crystal	case	method	remark	E<sub>sol</sub> relative to bixbyite Y<sub>2</sub>O<sub>3</sub> and H<sub>2</sub>O (taken up) and monoclinic ZrO<sub>2</sub> (given off) [eV per Y]	doping-induced change in the vacuum level difference (dopant-side surface minus opposite surface) [eV]
Pca2_1 ZrO<sub>2</sub> (100) slab in vacuum (6 cation layers)	c is the polar axis, 1×2 cell, bare, 1 Y substituting Zr plus 1 interstitial H atom(s) per 51 Å² cell, in the outermost cation layer	r2SCAN on r2SCAN+rVV10 geometries	not checked against measurements; the doped film is only metastable	-1.235	-1.12